Compound, Space group, Case, Functional, Remark, Result
NbRhZn, I4mm, -, r2SCAN, -, "density of states within about 0.2 eV of the Fermi level 0.641 states/eV per atom; mean Fermi velocity 2.927 10⁵ m/s; Drude plasma energy (mean over directions) 3.366 eV; Drude plasma energy (in the basal plane) 3.263 eV; Drude plasma energy (along c) 3.563 eV; resistivity times mean free path, ρλ (mean over directions) 15.45 10⁻¹⁶ Ω m²"
TiZn2Si, P4/mmm, +2% biaxial strain in the (001) plane, rSCAN, -, volume 14.4 Å³ per atom
CdI6Sn2, C2/m, uniaxial strain ∥ [100]: -1%, r2SCAN+rVV10, -, volume 39.1 Å³ per atom
Ag2LaMgZn2, P-3m1, -, r2SCAN, without LO-TO splitting, highest zone-center phonon frequency 207 cm⁻¹